[r²SCAN+rVV10] wurtzite Al0.833Ca0.083Hf0.083N, 180° domain wall, (10-10) wall plane, IDB* zigzag wall, one random alloy configuration, 216-site supercell: lattice constant a (of a single domain) = 3.205 Å, lattice constant c (of a single domain) = 5.040 Å
[r²SCAN+rVV10] hexagonal molybdenum(IV) sulfide in P6_3/mmc, 2H: lattice constant a = 3.174 Å, lattice constant c = 12.426 Å
[r²SCAN+rVV10] Cd-doped rocksalt ZnO with 50% of the cation sites substituted, zero pressure, one Zn24Cd24O48 SQS (remark: not checked against measurements; an electronic state is unsure): lattice constant a = 4.498 Å
[PBEsol] (Mg, Ti) co-doped layered hexagonal GaN with 4.17% Mg and 4.17% Ti on the cation sites, layers held flat, zero pressure, one Ga44Mg2Ti2N48 SQS (remark: not checked against measurements): lattice constant a = 3.323 Å, lattice constant c = 4.678 Å
[LDA] calcium-doped HfO2 in the polar Pca2_1 phase, Ca on 6.25% of cation sites with compensating V_O on 3.12% of O sites, (001) film, -2% epitaxial strain, one Hf30Ca2O62 SQS supercell (remark: not checked against measurements): lattice constant a = 5.086 Å, lattice constant b = 4.881 Å, lattice constant c = 5.112 Å
[PBEsol] La- and Ta-codoped o-HfO2 (Pca2₁), La at 6.25% and Ta at 6.25% of the cation sublattice, zero pressure, one Hf28La2Ta2O64 SQS (remark: not checked against measurements): lattice constant a = 5.251 Å, lattice constant b = 5.057 Å, lattice constant c = 5.077 Å
[r2SCAN] bismuth-doped Hf0.5Zr0.5O2 in the polar Pca2_1 phase, Bi on 18.8% of cation sites with compensating V_O on 4.69% of O sites, zero pressure, one Hf13Zr13Bi6O61 SQS (remark: not checked against measurements): lattice constant a = 5.325 Å, lattice constant b = 5.132 Å, lattice constant c = 5.173 Å
[PBEsol] aluminum-doped HfO2 in the polar Pca2_1 phase, Al on 6.25% of cation sites with compensating V_O on 1.56% of O sites, (001) film, -1% epitaxial strain, one Hf30Al2O63 SQS supercell (remark: not checked against measurements): lattice constant a = 5.167 Å, lattice constant b = 4.948 Å, lattice constant c = 5.062 Å
[LDA] (Zn, Ta) co-doped layered hexagonal AlN with 16.7% Zn and 8.33% Ta on the cation sites, layers held flat, zero pressure, one Al36Zn8Ta4N48 SQS (remark: not checked against measurements): lattice constant a = 3.324 Å, lattice constant c = 4.213 Å
[r2SCAN] C15 NaPt2 in Fd-3m: lattice constant a = 7.507 Å; vs measured: a = 7.48 Å (C15 Cu2Mg type)
[PBEsol] B-doped layered hexagonal Al0.75Sc0.25N (8.33% of cation sites, layers held flat), wz (0001) in-plane lattice, ε∥ = +3%, 1 SQS, Al32Sc12B4N48 (remark: not checked against measurements): lattice constant a = 3.307 Å, lattice constant c = 4.383 Å
[r²SCAN+rVV10] Lu-doped rocksalt Ga0.75Sc0.25N with 4.17% of the cation sites substituted, zero pressure, one Ga34Sc12Lu2N48 SQS (remark: not checked against measurements): lattice constant a = 4.316 Å
[r2SCAN] yttrium-doped HfO2 in the polar Pca2_1 phase, Y on 6.25% of cation sites with compensating V_O on 1.56% of O sites, zero pressure, one Hf30Y2O63 SQS: lattice constant a = 5.261 Å, lattice constant b = 5.046 Å, lattice constant c = 5.088 Å
[LDA] polar orthorhombic (Pca21) Hf0.5Zr0.5O2 with Sr on 3.12% of the cation sites and compensating vacancies on 1.56% of the O sites, (001) film at 0% biaxial strain, one quasi-random Zr16Hf15SrO63 cell (remark: not checked against measurements): lattice constant a = 5.207 Å, lattice constant b = 5.003 Å, lattice constant c = 5.038 Å
[r²SCAN+rVV10] polar orthorhombic (Pca21) ZrO2 with Ga on 3.12% of the cation sites and Nb on 3.12% of the cation sites, stress-free, one quasi-random Zr30GaNbO64 cell (remark: not checked against measurements): lattice constant a = 5.271 Å, lattice constant b = 5.048 Å, lattice constant c = 5.073 Å
[PBEsol] rutile-type TiO2 with 2 substitutional Al on the Ti sublattice and 1 vacancy on the O sublattice per 16-formula-unit cell, one quasirandom arrangement, vanishing stress tensor, sp. gr. Cm, ideal rutile crystal axes labeled so that a ≤ b (remark: not checked against measurements): lattice constant a = 4.571 Å, lattice constant b = 4.571 Å, lattice constant c = 2.940 Å, volume per formula unit = 30.71 Å³, largest deviation of a cell angle from 90° = 1.0 degrees
[PBEsol] a (110) superlattice of rutile TiO2 and SiO2, 1 and 3 cation planes in turn, stress-free, space group Pmm2, the ideal rutile cell's axes a ≤ b (remark: not checked against measurements; its symmetry isn't settled): lattice constant a = 4.322 Å, lattice constant b = 4.322 Å, lattice constant c = 2.740 Å, volume per formula unit = 25.59 Å³
[PBEsol] cubic rocksalt (B1) AlN with calcium and hafnium substituting 12.5% and 12.5% of the cations, respectively, zero pressure, one Al36Ca6Hf6N48 SQS (remark: not checked against measurements): lattice constant a = 4.240 Å
[r²SCAN+rVV10] Sc-doped layered hexagonal AlN (8.33% of cation sites, layers held flat), wz (0001) in-plane lattice, ε∥ = 0%, 1 SQS, Al44Sc4N48 (remark: not checked against measurements): lattice constant a = 3.142 Å, lattice constant c = 4.416 Å
[PBEsol] neodymium-doped ZrO2 in the polar Pca2_1 phase, Nd on 12.5% of cation sites with compensating V_O on 3.12% of O sites, zero pressure, one Zr28Nd4O62 SQS (remark: not checked against measurements; the polar phase is strongly distorted): lattice constant a = 5.239 Å, lattice constant b = 5.120 Å, lattice constant c = 5.161 Å
[LDA] gadolinium-doped ZrO2 in the polar Pca2_1 phase, Gd on 6.25% of cation sites with compensating V_O on 1.56% of O sites, (111) film, +1% epitaxial strain, one Zr30Gd2O63 SQS supercell (remark: not checked against measurements): lattice constant a = 5.233 Å, lattice constant b = 5.061 Å, lattice constant c = 5.097 Å
[PBEsol] perovskite-phase BaZrO3 with Ca occupying 2 of the Ba sites in 8 formula units, one SQS supercell at zero stress, Pmm2 symmetry, apc ≤ bpc ≤ cpc (remark: not checked against measurements): lattice constant a = 4.132 Å, lattice constant b = 4.139 Å, lattice constant c = 4.150 Å, volume per formula unit = 70.96 Å³
[PBEsol] zinc blende GaN co-doped with 12.5% Mg and 12.5% Ti on the cation sites, zero pressure, one Ga36Mg6Ti6N48 SQS (remark: not checked against measurements): lattice constant a = 4.532 Å
[PBEsol] layered hexagonal (held flat) GaN with La on 16.7% of the cation sites, clamped to the wurtzite phase's (0001) plane at +1% biaxial strain, one quasi-random Ga40La8N48 cell (remark: not checked against measurements): lattice constant a = 3.349 Å, lattice constant c = 5.307 Å